Computed values

Compound & Case & Theory & Remark & Standard Gibbs energy difference (products − reactants) at 25 °C [kJ/mol] \\
\hline
the aqueous conversion of [Sb(H3SiO4)2(OH)(H2O)] (seesaw, singlet, ligand bound by 2 O, protonated at O ×6) to [Sb(H3SiO4)2(OH)(H2O)2] (square pyramidal, singlet, ligand bound by 2 O, protonated at O ×6) & balanced by liquid water; ligand, in any protonation state: silicate & PBE0-D3(BJ)/SMD//B3LYP-D4 with no outer waters & not checked against measurements & 16.7 \\